Relaxed structures from a DFT study of the reaction SiCl4 → SiCl3* + Cl* (dissociative adsorption) on bare anatase TiO2(101)

They can include metastable forms, forms that only their symmetry keeps from distorting, and reference structures, such as a clean host or a free molecule. Many lattices were held, and may come from another functional. Learned potentials proposed many of the starting structures, and made any amorphous part.

A slab (4 Cl, 96 O, 1 Si and 48 Ti atoms), relaxed in r2SCAN+rVV10 with the first 36 atoms held:
149
Lattice="11.3252 0 0 0 10.2475 0 0 0 30" pbc="T T F"
O 3.773 1.525 6
O 7.548 1.525 6
O 11.323 1.525 6
O 1.885 6.649 6
O 5.661 6.649 6
O 9.436 6.649 6
O 1.886 3.627 6.66
O 5.661 3.627 6.66
O 9.436 3.627 6.66
O 3.773 8.751 6.66
O 7.548 8.751 6.66
O 11.323 8.751 6.66
Ti 3.774 3.12 6.878
Ti 7.549 3.12 6.878
Ti 11.324 3.12 6.878
Ti 1.886 8.243 6.878
Ti 5.661 8.243 6.878
Ti 9.436 8.243 6.878
Ti 3.773 0.345 7.408
Ti 7.548 0.345 7.408
Ti 11.323 0.345 7.408
O 3.773 5.083 7.402
O 7.548 5.083 7.402
O 11.323 5.083 7.402
Ti 1.885 5.469 7.408
Ti 5.66 5.469 7.408
Ti 9.435 5.469 7.408
O 1.886 10.207 7.402
O 5.661 10.207 7.402
O 9.436 10.207 7.402
O 3.773 2.171 8.378
O 7.549 2.171 8.378
O 11.324 2.171 8.378
O 1.886 7.295 8.378
O 5.661 7.295 8.378
O 9.436 7.295 8.378
O 1.886 5.039 9.451
O 5.661 5.038 9.452
O 9.436 5.038 9.453
O -0.001 10.164 9.45
O 3.773 10.164 9.45
O 7.549 10.165 9.45
Ti 3.774 1.67 10.321
Ti 7.549 1.67 10.321
Ti 11.324 1.668 10.321
Ti 1.887 6.792 10.321
Ti 5.66 6.79 10.322
Ti 9.438 6.789 10.322
O 1.887 2.07 10.371
O 5.662 2.069 10.37
O 9.437 2.069 10.371
O -0.001 7.192 10.37
O 3.774 7.191 10.37
O 7.549 7.192 10.37
O 3.774 3.563 10.947
O 7.549 3.563 10.945
O 11.324 3.563 10.947
O 1.886 8.687 10.941
O 5.661 8.688 10.94
O 9.436 8.688 10.939
Ti 5.662 3.949 10.996
Ti 9.437 3.948 10.995
Ti 1.886 3.95 10.992
Ti 3.773 9.074 10.988
Ti 7.548 9.071 10.987
Ti 11.322 9.072 10.988
O -0.001 0.607 11.844
O 3.774 0.608 11.843
O 7.549 0.609 11.844
O 1.886 5.732 11.844
O 5.66 5.73 11.845
O 9.437 5.73 11.845
O 1.886 3.527 12.962
O 5.664 3.523 12.967
O 9.434 3.523 12.967
O 3.774 8.65 12.958
O 7.549 8.65 12.952
O 11.324 8.651 12.957
Ti 3.772 0.187 13.81
Ti 7.547 0.193 13.806
Ti 11.323 0.188 13.81
Ti 1.887 5.31 13.815
Ti 5.662 5.307 13.815
Ti 9.438 5.304 13.815
O 1.886 0.573 13.862
O 5.661 0.575 13.863
O 9.437 0.576 13.863
O 3.774 5.694 13.86
O 7.549 5.694 13.857
O 11.324 5.694 13.861
O 0 2.067 14.436
O 3.773 2.068 14.435
O 1.887 7.19 14.434
O 5.661 7.189 14.431
O 9.437 7.19 14.431
O 7.548 2.063 14.455
Ti 1.884 2.469 14.486
Ti 5.657 2.467 14.499
Ti 9.436 2.465 14.5
Ti 3.774 7.59 14.479
Ti 7.549 7.588 14.47
Ti 11.321 7.591 14.479
O 3.774 9.343 15.347
O 7.549 9.341 15.339
O 11.322 9.344 15.346
O 1.886 4.224 15.354
O 5.661 4.224 15.356
O 9.435 4.225 15.356
O 1.887 1.976 16.434
O 5.636 1.976 16.447
O 9.461 1.976 16.446
O -0.001 7.095 16.429
O 3.774 7.095 16.429
O 7.549 7.097 16.418
Ti 1.887 3.805 17.399
Ti 5.661 3.803 17.398
Ti 9.436 3.804 17.398
O 3.772 4.198 17.397
O 7.548 4.195 17.393
O 11.324 4.199 17.396
Ti 3.774 8.929 17.385
Ti 7.548 8.937 17.361
Ti 11.323 8.929 17.386
O 1.885 9.316 17.375
O 5.657 9.323 17.375
O 9.437 9.323 17.375
Ti 1.885 1.025 17.931
Ti 3.774 6.154 17.931
Ti 7.548 6.16 17.923
Ti 11.322 6.153 17.93
Ti 5.654 1.026 17.958
Ti 9.442 1.025 17.957
O 7.548 0.545 18.09
O 0.006 0.516 18.161
O 3.765 0.515 18.162
O 1.886 5.65 18.158
O 5.662 5.651 18.156
O 9.434 5.652 18.156
O 1.885 2.627 18.806
O 5.661 2.64 18.813
O 9.436 2.64 18.812
O 3.779 7.758 18.803
O 7.547 7.766 18.785
O 11.317 7.759 18.802
Cl 5.873 10.061 20.721
Cl 9.231 10.053 20.711
Si 7.556 0.543 21.614
Cl 7.561 2.546 21.552
Cl 7.564 10.129 23.519

A slab (4 Cl, 96 O, 1 Si and 48 Ti atoms), relaxed in r2SCAN+rVV10 with the first 36 atoms held:
149
Lattice="11.3252 0 0 0 10.2475 0 0 0 30" pbc="T T F"
O 3.773 1.525 6
O 7.548 1.525 6
O 11.323 1.525 6
O 1.885 6.649 6
O 5.661 6.649 6
O 9.436 6.649 6
O 1.886 3.627 6.66
O 5.661 3.627 6.66
O 9.436 3.627 6.66
O 3.773 8.751 6.66
O 7.548 8.751 6.66
O 11.323 8.751 6.66
Ti 3.774 3.12 6.878
Ti 7.549 3.12 6.878
Ti 11.324 3.12 6.878
Ti 1.886 8.243 6.878
Ti 5.661 8.243 6.878
Ti 9.436 8.243 6.878
Ti 3.773 0.345 7.408
Ti 7.548 0.345 7.408
Ti 11.323 0.345 7.408
O 3.773 5.083 7.402
O 7.548 5.083 7.402
O 11.323 5.083 7.402
Ti 1.885 5.469 7.408
Ti 5.66 5.469 7.408
Ti 9.435 5.469 7.408
O 1.886 10.207 7.402
O 5.661 10.207 7.402
O 9.436 10.207 7.402
O 3.773 2.171 8.378
O 7.549 2.171 8.378
O 11.324 2.171 8.378
O 1.886 7.295 8.378
O 5.661 7.295 8.378
O 9.436 7.295 8.378
O 7.549 10.165 9.448
O 1.887 5.034 9.46
O 5.659 5.04 9.45
O 9.438 5.039 9.45
O 3.774 10.165 9.455
O 11.324 10.165 9.455
Ti 3.777 1.665 10.319
Ti 7.549 1.671 10.319
Ti 11.322 1.664 10.319
Ti 1.888 6.785 10.303
Ti 5.661 6.795 10.319
Ti 9.438 6.795 10.32
O 1.886 2.07 10.37
O 5.661 2.07 10.37
O 9.437 2.07 10.37
O 0.003 7.191 10.375
O 3.77 7.191 10.375
O 7.549 7.195 10.368
O 0.001 3.563 10.948
O 3.772 3.563 10.949
O 7.549 3.564 10.948
O 1.886 8.686 10.938
O 5.659 8.689 10.941
O 9.439 8.689 10.941
Ti 1.886 3.927 11.017
Ti 5.66 3.951 10.993
Ti 9.438 3.95 10.993
Ti 0.002 9.07 11.004
Ti 3.768 9.072 11.004
Ti 7.548 9.073 10.989
O 0.011 0.616 11.849
O 3.762 0.616 11.849
O 7.55 0.613 11.837
O 1.886 5.727 11.845
O 5.662 5.737 11.839
O 9.435 5.736 11.839
O 1.887 3.514 13.007
O 5.645 3.537 12.959
O 9.453 3.536 12.959
O 0.006 8.663 12.964
O 3.768 8.662 12.964
O 7.55 8.663 12.953
Ti 3.779 0.199 13.811
Ti 7.548 0.206 13.804
Ti 11.318 0.199 13.811
Ti 1.888 5.322 13.751
Ti 5.665 5.329 13.807
Ti 9.437 5.327 13.807
O 1.887 0.597 13.902
O 5.658 0.594 13.853
O 9.441 0.595 13.854
O 0.004 5.709 13.859
O 3.769 5.709 13.858
O 7.55 5.711 13.854
O 7.549 2.088 14.403
O 1.887 7.201 14.439
O 5.662 7.205 14.423
O 9.437 7.205 14.422
O 0.001 2.071 14.496
O 3.772 2.071 14.496
Ti 5.66 2.486 14.49
Ti 9.432 2.484 14.49
Ti 0.003 7.594 14.502
Ti 3.769 7.592 14.501
Ti 7.549 7.609 14.48
Ti 1.884 2.436 14.596
O 5.661 4.25 15.341
O 9.436 4.25 15.341
O 3.779 9.363 15.34
O 7.549 9.369 15.336
O 11.319 9.363 15.34
O 1.886 4.272 15.357
O 5.727 2.018 16.428
O 9.373 2.018 16.428
O 3.8 7.137 16.44
O 7.55 7.129 16.426
O 11.299 7.137 16.441
O 1.886 2.089 16.618
Ti 1.888 3.894 17.21
Ti 5.658 3.853 17.382
Ti 9.443 3.853 17.382
O 3.774 4.246 17.357
O 7.549 4.238 17.374
O 11.324 4.246 17.356
Ti 7.548 8.949 17.394
Ti 3.818 8.977 17.359
Ti 11.28 8.977 17.361
O 1.886 9.443 17.36
O 5.675 9.351 17.358
O 9.422 9.35 17.358
Ti 5.685 1.08 17.933
Ti 9.414 1.079 17.933
Ti 7.549 6.179 17.927
O 1.887 5.735 18.044
Ti 0 6.202 17.98
Ti 3.774 6.203 17.981
O 3.82 0.594 18.077
O 11.277 0.594 18.077
O 5.67 5.688 18.148
O 9.429 5.687 18.149
O 7.549 0.537 18.189
Ti 1.887 0.88 18.207
O 5.647 2.682 18.797
O 9.451 2.682 18.797
O 3.779 7.839 18.788
O 7.549 7.787 18.8
O 11.319 7.838 18.788
O 1.887 2.927 19.055
Cl 1.884 0.099 20.319
Si 1.885 3.769 20.423
Cl 0.217 4.988 20.532
Cl 3.549 4.993 20.534
Cl 1.885 2.769 22.161

A slab (4 Cl, 96 O, 1 Si and 48 Ti atoms), relaxed in r2SCAN+rVV10 with the first 36 atoms held:
149
Lattice="11.3252 0 0 0 10.2475 0 0 0 30" pbc="T T F"
O 3.773 1.525 6
O 7.548 1.525 6
O 11.323 1.525 6
O 1.885 6.649 6
O 5.661 6.649 6
O 9.436 6.649 6
O 1.886 3.627 6.66
O 5.661 3.627 6.66
O 9.436 3.627 6.66
O 3.773 8.751 6.66
O 7.548 8.751 6.66
O 11.323 8.751 6.66
Ti 3.774 3.12 6.878
Ti 7.549 3.12 6.878
Ti 11.324 3.12 6.878
Ti 1.886 8.243 6.878
Ti 5.661 8.243 6.878
Ti 9.436 8.243 6.878
Ti 3.773 0.345 7.408
Ti 7.548 0.345 7.408
Ti 11.323 0.345 7.408
O 3.773 5.083 7.402
O 7.548 5.083 7.402
O 11.323 5.083 7.402
Ti 1.885 5.469 7.408
Ti 5.66 5.469 7.408
Ti 9.435 5.469 7.408
O 1.886 10.207 7.402
O 5.661 10.207 7.402
O 9.436 10.207 7.402
O 3.773 2.171 8.378
O 7.549 2.171 8.378
O 11.324 2.171 8.378
O 1.886 7.295 8.378
O 5.661 7.295 8.378
O 9.436 7.295 8.378
O 7.549 10.166 9.447
O 1.885 5.033 9.464
O 5.658 5.039 9.451
O 9.438 5.038 9.451
O -0.001 10.167 9.451
O 3.774 10.165 9.455
Ti 3.774 1.665 10.319
Ti 7.549 1.672 10.319
Ti 11.322 1.67 10.319
Ti 1.89 6.781 10.307
Ti 5.662 6.794 10.319
Ti 9.438 6.793 10.321
O 1.886 2.072 10.371
O 5.66 2.07 10.37
O 9.437 2.072 10.37
O 0.003 7.189 10.375
O 3.771 7.189 10.375
O 7.549 7.193 10.368
O 7.548 3.564 10.95
O 1.887 8.686 10.933
O 5.659 8.689 10.938
O 9.439 8.689 10.935
O 0 3.563 10.956
O 3.771 3.562 10.951
Ti 1.887 3.93 11.025
Ti 5.658 3.949 10.993
Ti 9.436 3.952 10.996
Ti 0.003 9.07 10.99
Ti 3.769 9.071 11.003
Ti 7.548 9.072 10.985
O 0.009 0.617 11.845
O 3.759 0.615 11.848
O 7.551 0.612 11.836
O 5.662 5.736 11.842
O 9.436 5.736 11.84
O 1.894 5.726 11.851
O 0.008 8.666 12.947
O 7.548 8.661 12.949
O 1.887 3.515 13.019
O 5.64 3.533 12.957
O 9.445 3.537 12.966
O 3.77 8.66 12.963
Ti 3.774 0.196 13.81
Ti 7.545 0.204 13.801
Ti 11.315 0.207 13.802
O 5.655 0.591 13.85
Ti 1.894 5.309 13.768
Ti 5.668 5.325 13.805
Ti 9.44 5.323 13.814
O 0.008 5.706 13.847
O 1.883 0.597 13.902
O 9.438 0.595 13.855
O 3.772 5.698 13.874
O 7.553 5.704 13.859
O 7.546 2.086 14.403
O 1.89 7.201 14.428
O 5.664 7.2 14.424
O 9.439 7.207 14.405
O 3.768 2.069 14.499
O 11.321 2.068 14.497
Ti 5.659 2.48 14.487
Ti 9.43 2.485 14.497
Ti 0.008 7.591 14.464
Ti 3.771 7.592 14.503
Ti 7.553 7.607 14.476
Ti 1.882 2.434 14.615
O 5.68 4.241 15.338
O 3.777 9.361 15.338
O 7.548 9.365 15.331
O 11.316 9.355 15.326
O 1.873 4.268 15.383
O 9.466 4.254 15.355
O 5.712 2.006 16.427
O 9.348 2.022 16.43
O 3.787 7.134 16.444
O 7.563 7.123 16.423
O 11.296 7.124 16.401
O 1.872 2.077 16.61
Ti 1.908 3.885 17.253
O 3.789 4.277 17.322
Ti 11.273 8.984 17.331
O 5.669 9.35 17.341
Ti 9.446 3.835 17.408
Ti 5.666 3.858 17.368
O 0.018 4.198 17.449
O 7.558 4.231 17.384
Ti 7.534 8.943 17.388
Ti 3.814 8.963 17.364
O 9.411 9.337 17.355
O 1.89 9.424 17.356
Ti 5.676 1.078 17.938
Ti 9.404 1.063 17.923
Ti 0 6.207 17.922
Ti 7.558 6.177 17.927
O 11.267 0.598 17.989
Ti 3.777 6.197 17.989
O 3.814 0.562 18.124
O 1.874 5.725 18.064
O 5.68 5.693 18.13
O 7.534 0.529 18.188
Ti 1.892 0.875 18.184
O 9.444 5.678 18.155
O 5.632 2.691 18.786
O 9.435 2.654 18.808
O 3.789 7.837 18.794
O 7.539 7.783 18.797
O 11.318 7.82 18.754
O 2.186 2.842 19.008
Cl 1.621 0.155 20.316
Si 2.552 3.315 20.51
Cl 3.559 5.145 20.506
Cl 3.842 2.166 21.548
Cl 0.84 3.644 21.532

A slab (4 Cl, 96 O, 1 Si and 48 Ti atoms), relaxed in r2SCAN+rVV10 with the first 36 atoms held:
149
Lattice="11.3252 0 0 0 10.2475 0 0 0 30" pbc="T T F"
O 3.773 1.525 6
O 7.548 1.525 6
O 11.323 1.525 6
O 1.885 6.649 6
O 5.661 6.649 6
O 9.436 6.649 6
O 1.886 3.627 6.66
O 5.661 3.627 6.66
O 9.436 3.627 6.66
O 3.773 8.751 6.66
O 7.548 8.751 6.66
O 11.323 8.751 6.66
Ti 3.774 3.12 6.878
Ti 7.549 3.12 6.878
Ti 11.324 3.12 6.878
Ti 1.886 8.243 6.878
Ti 5.661 8.243 6.878
Ti 9.436 8.243 6.878
Ti 3.773 0.345 7.408
Ti 7.548 0.345 7.408
Ti 11.323 0.345 7.408
O 3.773 5.083 7.402
O 7.548 5.083 7.402
O 11.323 5.083 7.402
Ti 1.885 5.469 7.408
Ti 5.66 5.469 7.408
Ti 9.435 5.469 7.408
O 1.886 10.207 7.402
O 5.661 10.207 7.402
O 9.436 10.207 7.402
O 3.773 2.171 8.378
O 7.549 2.171 8.378
O 11.324 2.171 8.378
O 1.886 7.295 8.378
O 5.661 7.295 8.378
O 9.436 7.295 8.378
O 9.438 5.039 9.449
O -0.001 10.165 9.45
O 7.548 10.163 9.449
O 1.885 5.038 9.456
O 5.66 5.041 9.451
O 3.774 10.161 9.462
Ti 3.776 1.64 10.311
Ti 7.546 1.671 10.32
Ti 11.322 1.671 10.319
Ti 1.891 6.798 10.308
Ti 5.662 6.792 10.32
Ti 9.436 6.793 10.321
O 1.887 2.069 10.37
O 5.659 2.066 10.372
O 9.437 2.069 10.369
O 0.001 7.19 10.373
O 3.772 7.189 10.378
O 7.549 7.192 10.37
O 0 3.562 10.947
O 3.772 3.565 10.943
O 7.548 3.563 10.942
O 1.886 8.685 10.939
O 5.661 8.687 10.944
O 9.438 8.688 10.94
Ti 1.895 3.935 10.992
Ti 5.652 3.946 10.991
Ti 9.435 3.949 10.988
Ti 3.774 9.057 11.049
Ti 7.547 9.073 10.989
Ti 11.324 9.072 10.988
O 0.003 0.612 11.844
O 7.551 0.61 11.839
O 1.896 5.734 11.849
O 5.658 5.736 11.845
O 9.436 5.732 11.84
O 3.765 0.613 11.851
O 1.885 3.531 12.983
O 5.652 3.535 12.954
O 9.439 3.533 12.959
O 3.771 8.65 12.986
O 0.01 8.657 12.951
O 7.543 8.656 12.955
Ti 3.78 0.145 13.8
Ti 7.542 0.198 13.807
Ti 11.314 0.2 13.802
Ti 1.897 5.349 13.761
Ti 5.666 5.322 13.806
Ti 9.437 5.318 13.809
O 1.885 0.584 13.879
O 5.657 0.577 13.854
O 9.437 0.584 13.853
O 0.005 5.705 13.853
O 3.771 5.698 13.893
O 7.551 5.699 13.867
O 3.77 2.075 14.448
O 7.546 2.076 14.412
O 5.666 7.194 14.447
O 9.436 7.204 14.4
O 11.324 2.066 14.461
Ti 1.897 2.443 14.493
Ti 5.647 2.471 14.476
Ti 9.43 2.477 14.482
O 1.885 7.194 14.456
Ti 7.549 7.603 14.482
Ti 11.321 7.593 14.471
Ti 3.78 7.554 14.651
O 5.664 4.23 15.339
O 9.464 4.239 15.35
O 7.552 9.359 15.341
O 11.31 9.35 15.335
O 1.881 4.254 15.372
O 3.78 9.374 15.36
O 5.677 1.994 16.416
O 9.384 2 16.424
O 7.583 7.119 16.429
O 11.261 7.113 16.418
O 1.898 2.033 16.496
O 3.79 7.137 16.508
Ti 1.939 3.952 17.239
Ti 11.274 8.946 17.348
O 1.88 9.365 17.338
Ti 5.677 3.848 17.364
Ti 9.455 3.816 17.396
O 0.015 4.188 17.432
O 3.778 4.24 17.391
O 7.565 4.216 17.373
Ti 3.816 8.906 17.364
Ti 7.531 8.936 17.393
O 5.67 9.342 17.369
O 9.422 9.328 17.383
Ti 1.894 0.92 17.892
Ti 9.406 1.047 17.916
Ti 5.658 1.067 17.925
Ti 7.564 6.169 17.931
Ti 11.308 6.182 17.931
O 11.301 0.569 18.03
O 1.865 5.709 18.038
O 3.78 0.565 18.118
O 5.698 5.688 18.114
O 7.539 0.536 18.16
O 9.445 5.653 18.175
Ti 3.803 6.152 18.31
O 9.449 2.634 18.804
O 5.673 2.671 18.776
O 0.009 7.795 18.779
O 7.544 7.774 18.801
O 3.788 7.891 18.849
O 2.008 2.66 18.953
Cl 3.668 5.418 20.439
Si 2.058 2.36 20.543
Cl 1.517 0.348 20.587
Cl 3.846 2.343 21.457
Cl 0.698 3.464 21.529
